Computed values

At the DFT (LDA) level, LaScNb2O8 (C2) shows an avg. NN distance at the Sc site (8 neighbors) of 2.253 Å.
According to DFT (PBE), monoclinic ScTaO4 (C2/c) has an avg. NN distance at the Sc site (8 neighbors) of 2.269 Å.